According to HSE06 on r²SCAN geometries, an O atom (bonded to 2 In, 1 Ga and 1 Zn; 2.60 Å from the defect) at interstitial H (charge -1; as a hydroxyl; nearest metals Zn at 2.4 Å, Ga at 2.4 Å, Ga at 2.5 Å, Ga at 2.6 Å and In at 2.7 Å) in low-density amorphous InGaZnO4 (5.53 g/cm³) (remark: such values missed their lab check; a learned potential made the glass; metals trap two of the electrons, and in HSE06 such forms are almost never as stable as charge +1; includes a lasting rearrangement of the glass) has a NQCC C_Q for ¹⁷O of 4.18 MHz.